crystal; space group; system; functional; average DOS within approximately ±0.4 eV of the Fermi level [states/eV per atom]
Ta4B3Sn; P6_3/mmc; neutral Ta vacancy defect (VTa) (6-fold site), 48-atom supercell; HSE03; 0.245
Zn4Pt2Rh; I4/mmm; Al-on-Zn substitution (AlZn), 25% Al doping; r2SCAN; 0.245